According to PBEsol, nitrogen incorporated on the oxygen sublattice (NO) (site 3 of 5) in orthorhombic ordered Mg0.125Zn0.875O (#38) (6.25% N-doped) (remark: doubtful: the moment doesn't fit the electron count, so bands are partly filled on this k-mesh) has a calculated maximum bandgap in the neighbourhood of the Fermi energy of 0.679 eV and a calculated E_gap (HOMO-LUMO) of 0.000 eV.
At the PBE level, a neutral nitrogen vacancy defect (VN) (site 8 of 8) in monoclinic In2Ga5AlN8 (#6) (32-atom host supercell) shows a calculated maximum bandgap in the neighbourhood of the Fermi energy of 0.825 eV and a calculated E_gap (HOMO-LUMO) of 0.000 eV.